compound; symmetry; method; interband imaginary permittivity ε″ at 0.5 eV; interband imaginary permittivity ε″ at 0.75 eV; interband imaginary permittivity ε″ at 1 eV; interband imaginary permittivity ε″ at 1.25 eV; interband imaginary permittivity ε″ at 1.5 eV; interband imaginary permittivity ε″ at 2 eV
MnCoRuSb; F-43m; r2SCAN; 22; 7.5; 7.1; 9.7; 10; 15